Computed values

Calculations on SrLaSi4 (No. 119) with phonons alone in r2SCAN, at 300 K yield an electron MFP at 300 K from r²SCAN of 8.1 nm.
With Eliashberg theory (on r2SCAN's linear response, with PBEsol's spin-orbit correction), we obtain for Nb2Te (No. 129) a γ (r2SCAN, with SOC correction if any) of 14.69 mJ/(mol K²), a r2SCAN superconducting critical temperature from the anisotropic Eliashberg equations with any spin–orbit coupling (SOC) correction applied of 10.9 K, an electron-phonon coupling strength of 1.11, an isotropic Eliashberg T_c of 10.4 K, a r2SCAN pairing gap variation over the Fermi surface, with spin-orbit correction if any of 48 % and an intrinsic London penetration depth from r²SCAN, with any correction for spin-orbit coupling of 130 nm.